Calculated properties

* CuPt-ordered AlAs2Ga (R3m, No. 160): PBEsol lattice parameter along the a axis 4.011 Å, length of lattice vector c 19.65 Å
* AuInTe2 (R3m, No. 160): PET-OMat-S (machine-learned potential) bulk modulus K 29 GPa